Simulation summary

compound	space group	functional	mean altermagnetic splitting in HSE06 [eV]
MnNb2TeS3	Pc	a test of r²SCAN+rVV10's magnetic order (no splitting calculated)	0.000